{"compound": "monoclinic Hf2MnNa2Se6", "space_group": "C2/m", "method": "r2SCAN+rVV10", "m*_DOS (electrons) [m_0]": 1.4, "effective DOS Nc (T = 300 K) [cm^-3]": 4.3e+19, "splitting between the lowest CB and the next like-spin CB [eV]": 0.06, "hole effective mass mp* [m_0]": 2.8, "effective hole mass for density of states calculations [m_0]": 4.7, "Nv at 300 K [cm^-3]": 2.6e+20}
{"compound": "triclinic W2SnMnLi4O12", "space_group": "P1", "method": "r2SCAN+U", "m*_DOS (electrons) [m_0]": 1.3, "effective DOS Nc (T = 300 K) [cm^-3]": 3.8e+19, "splitting between the lowest CB and the next like-spin CB [eV]": 0.34, "energy of the opposite-spin conduction band minimum above the CBM [eV]": 0.87, "hole effective mass mp* [m_0]": 6.0, "effective hole mass for density of states calculations [m_0]": 5.2}
{"compound": "trigonal RuHgKCl6", "space_group": "P312", "method": "r2SCAN+rVV10", "m*_DOS (electrons) [m_0]": 4.0, "effective DOS Nc (T = 300 K) [cm^-3]": 2e+20, "splitting between the lowest CB and the next like-spin CB [eV]": 1.54, "hole effective mass mp* [m_0]": 9.5, "effective hole mass for density of states calculations [m_0]": 8.1, "Nv at 300 K [cm^-3]": 5.8e+20}
{"compound": "monoclinic NpMg2Na3S6", "space_group": "C2/m", "method": "r2SCAN", "m*_DOS (electrons) [m_0]": 7.7, "effective DOS Nc (T = 300 K) [cm^-3]": 5.4e+20, "splitting between the lowest CB and the next like-spin CB [eV]": 0.00, "hole effective mass mp* [m_0]": 6.9, "effective hole mass for density of states calculations [m_0]": 7.4, "Nv at 300 K [cm^-3]": 5e+20}